ordered Zn2Ga0.5Al0.5 (space group Pmmm, #47) by r2SCAN → imaginary part of the interband dielectric function at 3 eV 10, imaginary part of the interband dielectric function at 5 eV 1.4
MgAu3Zn (space group P21/m) by r2SCAN → plasma energy ħω_p 7.05 eV, Fermi-surface rms average of vF 11.6 ×10⁵ m/s, bulk resistivity × electron mean free path 11.8 ×10⁻¹⁶ Ω m², ħω_p,min 5.99 eV, maximum plasma frequency 7.74 eV, ρλ product along the best axis 9.92 ×10⁻¹⁶ Ω m²
AuSrSi3 (space group I4mm, #107) by r2SCAN → unscreened plasma energy of the conduction electrons 5.13 eV, smallest principal Drude plasma energy ħω_p 2.56 eV, energy of the lowest plasmon mode 15.23 eV, αs (opaque sample) 44 %, luminous transmittance T_lum for a 10 nm thin film 20 %, spectral width of the indefinite-permittivity range 0.07 eV
TiUK2Se4 (space group P2/m, #10) by r²SCAN+rVV10 → site-projected magnetic moment of U 2.31 Bohr magnetons, site-projected magnetic moment of Ti 1.26 Bohr magnetons
Fr2KLaF6 (space group Fm-3m) by r2SCAN → F 2p electron count per atom (filled states) 5.7, centre of gravity of the occupied F 2p states with respect to the top of the valence band -0.65 eV
Ta3CaSr4O12 (space group Im-3m, #229) by r2SCAN → E_f -3.21 eV atom⁻¹
Al2SrPo4 (space group Cccm, #66) by r²SCAN+rVV10 → calculated smallest direct gap 1.56 eV, calculated band-gap energy (incl. SOC) 0.68 eV
DyNaSe2 (space group R-3m, #166) by r²SCAN+rVV10 (remark: 4f levels left out) → ΔE_hull 0.0 meV atom⁻¹, ρ_calc 5.70 g cm⁻³
SnInF3 (space group P2_1/m, #11) by r²SCAN+rVV10 → average Bader volume per In atom 25.6 Å^3, average Bader volume per Sn atom 22.1 Å^3, average Bader volume per F atom 14.6 Å^3
RbNaLaBr5 (space group C2/c) by r²SCAN+rVV10 → Rb 4p electron count per atom (filled states) 6.0, centre of gravity of the occupied Rb 4p states with respect to the top of the valence band -9.01 eV, La 5d electron count per atom (filled states) 1.6, La 4f electron count per atom (filled states) 0.2, centre of gravity of the occupied La 4f states with respect to the top of the valence band -0.66 eV, Br 4p electron count per atom (filled states) 5.5
ordered Cs0.4Na0.6Cl (space group Immm, #71) by r²SCAN+rVV10 → ΔE_hull 61 meV atom⁻¹, cohesive energy (E_coh) 3.32 eV atom⁻¹, ρ_calc 2.80 g cm⁻³
LiCaSnN (space group I4mm) by r2SCAN → optical absorption per unit volume of a small spherical particle in water between 400 and 700 nm 30 μm²/μm³, optical absorption per unit volume of a small spherical particle in water between 700 and 1350 nm 4.7 μm²/μm³
Ag2AsO4 (space group Fddd, #70) by r2SCAN → E_f -0.79 eV atom⁻¹
Rh4Sn3Te (space group Pm) by r2SCAN → volume per atom 18.6 A^3/atom
Pd5Ni2La4 (space group P2/m, #10) by r2SCAN (remark: metallic, and in good metals electrons carry most of the heat) → K/μ 3.58, longitudinal elastic wave velocity (vl) 3.75 km s⁻¹, sound velocity vT (shear mode) 1.69 km s⁻¹, mean sound velocity vm 1.91 km s⁻¹, TD 204 K, lower limit of lattice thermal conductivity 0.51 W/mK
AgMnPO4 (space group P-1) by r²SCAN+U → O 2p electron count per atom (filled states) 5.1, centre of gravity of the occupied O 2p states with respect to the top of the valence band -4.21 eV
Mo2WTe2Se4 (space group P3m1, #156) by r2SCAN → r²SCAN bandgap excluding SOC 0.50 eV
Zr5CdPb3 (space group P63/mcm) by r2SCAN → real permittivity ε′ at 633 nm 3.7, optical dielectric constant (imaginary part, 633 nm) 19
C5H4CuN3O (space group Pnma, #62) by r²SCAN+rVV10 → N 2p electron count per atom (filled states) 3.5, centre of gravity of the occupied N 2p states with respect to the top of the valence band -5.54 eV, H 1s electron count per atom (filled states) 0.6, centre of gravity of the occupied H 1s states with respect to the top of the valence band -7.49 eV
V2AlNa3O8 (space group P-3m1, #164) by r2SCAN → NN V–O separation 1.65 Å, NN Al–O separation 1.90 Å, NN Na–O separation 2.18 Å
InCu2Th (space group P6_3/mmc, #194) by r2SCAN → reflectivity (450 nm) 52 %, reflectivity (550 nm) 54 %, reflectivity (633 nm) 63 %, reflectivity (650 nm) 64 %
CdMg5S6 (space group C2/m, #12) by r2SCAN → K/μ 1.52, longitudinal elastic wave velocity (vl) 6.79 km s⁻¹, sound velocity vT (shear mode) 4.02 km s⁻¹, mean sound velocity vm 4.45 km s⁻¹, TD 505 K, lower limit of lattice thermal conductivity 1.2 W/mK
La3CSb (space group P63/mmc) by r²SCAN+rVV10 → volume per atom 27.0 A^3/atom
Pd5LaGe2 (space group Immm, #71) by r2SCAN → shear modulus 44.6 GPa, Young's modulus of elasticity 121 GPa, lateral contraction ratio ν 0.35, ρ_calc 9.57 g cm⁻³, K 135 GPa, A^U 0.52
AlAuCu2S4 (space group I-42m, #121) by r2SCAN → spectral width of the indefinite-permittivity range 0.00 eV, average interband ε₂ between 800 and 2500 nm 13
Zr3PtP (space group Cmcm) by r2SCAN → plasma energy ħω_p 2.95 eV, Fermi-surface rms average of vF 3.84 ×10⁵ m/s, bulk resistivity × electron mean free path 23.3 ×10⁻¹⁶ Ω m², ħω_p,min 2.09 eV, maximum plasma frequency 3.80 eV, ρλ product along the best axis 15.7 ×10⁻¹⁶ Ω m²
Bi2GaInAu4 (space group P2/m, #10) by r2SCAN → real permittivity ε′ at 633 nm -23, optical dielectric constant (imaginary part, 633 nm) 16
GaSeI (space group Pca21) by r²SCAN+rVV10 → principal component of the electric field gradient at the iodine site 67.7 ×10²¹ V/m², asymmetry parameter of the electric field gradient at I 0.04, magnitude of CQ(I) 1127 MHz, maximum iodine nuclear quadrupole resonance (NQR) frequency 338 MHz
In3Cu8Mg (space group P3m1, #156) by r2SCAN → NN Cu–Cu separation 2.45 Å, NN Cu–In separation 2.79 Å, NN Mg–Cu separation 2.81 Å
MoSb2O6 (space group P-1, #2) by r2SCAN → NN Mo–O separation 1.75 Å, NN Sb–O separation 1.99 Å
MnRbCs2Cl6 (space group I4/mmm, #139) by HSE06 → calculated smallest direct gap 1.70 eV
Al2CuIr2VTi2 (space group P-4m2, #115) by r2SCAN → magnetization 0.22 T, spin polarization at the Fermi level 28 %